Simulation summary

RPBE predicts that Ru(10-10) with adsorbed SiH4 and no other surface species or termination layer (coverage 1.09 per nm², reacted: split into SiH (on Ru) and 3 × H (on Ru), 3 Si-H bonds opened) has a d_min(Si_ads-Ru_surf) of 2.44 angstrom.
rev-vdW-DF2 predicts that SiH3SiHSiH3 adsorbed on Ru/Si-terminated CsCl-type RuSi(110) precovered with 1.2 dmbd per nm² (1.7 nm² cell, dmbd: 2,3-dimethylbutadiene) (remark: a bond is so stretched that an adsorbate may be little more than its pieces; an adsorbed state may be short-lived) has a d_min(Si–Ru), adsorbate Si to surface Ru of 2.39 angstrom, a shortest bond from adsorbate Si to surface Si of 2.48 angstrom, a d_min(H–Ru), adsorbate H to surface Ru of 1.64 angstrom, a length of the longest Si-H bond within the adsorbed species of 1.74 angstrom and a d(Si–Si) in the adsorbate of 2.49 angstrom.
rev-vdW-DF2 gives Si2H6 on an initially clean (110) surface of RuAl (coverage 1.00 per nm², reacted: split into 2 × SiH (on Ru) and 4 × H (on Ru), 4 Si-H and 1 Si-Si bonds opened) a d_min(Si_ads-Ru_surf) of 2.28 angstrom.